At the HSE06+D3(BJ) level, NdOI (space group P4/nmm, #129) shows a net moment of 1.00 μB/atom.